DFT results

r2SCAN+rVV10 predicts that a surface Cu atom (bonded to 9 Cu, and to S of the adsorbate; 0.1 Å above the adsorbate-free surface's top heavy atom) beside intact adsorbed PhSH on clean Cu(111) (areal coverage of 1.14 per square nanometer) has a shortest Cu-Cu bond distance of 2.52 Å, a maximum bond distance r_max(Cu–Cu) of 2.57 Å and a length of the Cu-S bond to the adsorbed species of 2.37 Å.